When a vanadium substitutional on zirconium in monoclinic ZrO2 (charge -1, spin 1, about C1 symmetry, nucleus: O with 1 V at 2.13 Å and 3 Zr at 2.13 to 2.24 Å, 2.13 Å from the atom with the most spin) is calculated with r²SCAN on HSE06 geometries, the ¹⁷O nuclear quadrupole coupling e²Qq/h is -1.16 MHz and the Voronoi spin population of the atom is 0.012 electrons.

We ran r²SCAN on HSE06 geometries on the N_{O}–Al_{Hf} pair in polar orthorhombic HfO2 [Pca2_1, orthorhombic] (charge +1, spin 1/2, on the O site with 3 Hf at a mean 2.10 Å, about C1 symmetry, nucleus: O with 1 N at 1.41 Å and 2 Hf at 2.15 to 2.27 Å, 1.41 Å from the atom with the most spin) (remark: the electron may be partly the host's own) and found that its ¹⁷O nuclear quadrupole coupling e²Qq/h is -11.8 MHz and its Voronoi spin population of the atom is 0.099 electrons.

When Zr on In's site next to interstitial F in bixbyite In2O3 [Ia-3] (charge +1, spin 1/2, on the In site with 6 O at a mean 2.19 Å, about C1 symmetry, nucleus: O with 4 In at 2.13 to 2.23 Å, 2.62 Å from the atom with the most spin) is calculated with r²SCAN on HSE06 geometries (remark: a lower, rearranged state exists), the ¹⁷O nuclear quadrupole coupling e²Qq/h is -0.73 MHz and the Voronoi spin population of the atom is 0.101 electrons.

When a Hf_{Ge} center in alpha-quartz GeO2 [P3_121, trigonal] (charge +1, spin 1/2, about C1 symmetry, nucleus: O with 1 Ge at 1.74 Å and 1 Hf at 1.90 Å, 3.05 Å from the atom with the most spin) is calculated with r²SCAN on HSE06 geometries, the ¹⁷O nuclear quadrupole coupling e²Qq/h is -4.01 MHz and the Voronoi spin population of the atom is 0.081 electrons.

We ran r²SCAN on HSE06 geometries on the v_{O}–Si_{Hf} pair in zircon-type HfSiO4 (charge +1, spin 1/2, about Cs symmetry, nucleus: O with 1 Si at 1.63 Å and 2 Hf at 2.09 to 2.31 Å, 3.27 Å from the atom with the most spin, mean of 2 alike) (remark: this charge is never the stable one; the sign means little, as η is near 1) and found that its ¹⁷O nuclear quadrupole coupling e²Qq/h is -2.73 MHz.

When the N_{O}–N_{O} pair in theta-Al2O3 (charge -1, spin 1/2, on the O site with 3 Al at a mean 1.79 Å and the O site with 3 Al at a mean 1.79 Å, about C2h symmetry, nucleus: O with 3 Al at 1.74 to 1.87 Å, 2.94 Å from the atom with the most spin, mean of 4 alike) is calculated with r²SCAN on HSE06 geometries (remark: this charge is never the stable one), the ¹⁷O nuclear quadrupole coupling e²Qq/h is 3.76 MHz and the Voronoi spin population of the atom is -0.001 electrons.

We ran r²SCAN on HSE06 geometries on the Li_{Ga}–Ca_{Ga} pair in monoclinic Ga2O3 (charge -2, spin 1/2, on the Ga site with 4 O at a mean 1.84 Å and the Ga site with 6 O at a mean 2.00 Å, about C1 symmetry, nucleus: O with 3 Ga at 1.84 to 1.96 Å, 2.76 Å from the atom with the most spin) and found that its ¹⁷O nuclear quadrupole coupling e²Qq/h is 6.86 MHz and its Voronoi spin population of the atom is 0.017 electrons.

When the v_{Mg}–N_{O} pair in rocksalt MgO (charge +1, spin 1, about Cs symmetry, nucleus: O with 6 Mg at 2.07 to 2.15 Å, 3.95 Å from the atom with the most spin, mean of 2 alike) is calculated with r²SCAN on HSE06 geometries, the ¹⁷O nuclear quadrupole coupling e²Qq/h is 0.54 MHz and the Voronoi spin population of the atom is 0.004 electrons.